Computed values

DFT (r2SCAN) gives NaMoO2 (R-3m) (+2.4% (0001) biaxial strain, out-of-plane dimension fixed) a computed energy gap of 0.00 eV.
hybrid DFT (HSE06) gives a nanosheet of La2OSe2 a computed smallest direct gap of 0.980 eV.
revPBE+D3(BJ) predicts that Pb2CGe (Cm) (remark: doubtful: it includes the strain energy of another functional's geometry) has a ΔEf of 0.98 eV per atom.
DFT-LDA gives V3As2Se3 (P-62m) (+4.5% shear, axes [0001] and [1-100]) (remark: not the ground state) a magnetization M of 0.38 μ_B/atom.